Computed values

Formula, System, Functional, Remark, Change in adsorption energy relative to the clean surface (positive = weaker binding) [eV]
CH3CHOH(ads) on Rh(111) with an initial acetylacetonate coverage of 1.9 per nm², "1.57 nm² cell, acac: acetylacetonate", RPBE//rev-vdW-DF2, the same calculation in rev-vdW-DF2 missed its lab check on clean surfaces; the clean surface's cell may differ in width, 0.41
MoF5 adsorbed on Si-terminated Mo3Si(110) precovered with 7.4 Cl per nm², 1.35 nm² cell, r2SCAN+rVV10//rev-vdW-DF2, "the same calculation in rev-vdW-DF2 missed its lab check on clean surfaces; the layer rearranges into a higher form than its reference, and a lower one may exist; it may split as it lands; an adsorbed state may be short-lived", 1.57
SiH3N(CH3)2 adsorbed on Si-terminated NiSi2(111) precovered with 5.2 CH2CHCH2 per nm², 1.15 nm² cell, optB88-vdW//rev-vdW-DF2, the same calculation in rev-vdW-DF2 missed its lab check on clean surfaces; the surface itself rearranges; the layer has a lower arrangement that the search missed; the search may have missed a lower arrangement of the layer; it binds differently on the clean surface, 0.28
OH adsorbed on Mo(110) precovered with 1.1 PhMe per nm², lateral cell area: 1.75 nm², optB88-vdW//rev-vdW-DF2, the same calculation in rev-vdW-DF2 missed its lab check on clean surfaces; the clean surface's cell may differ in width, 0.06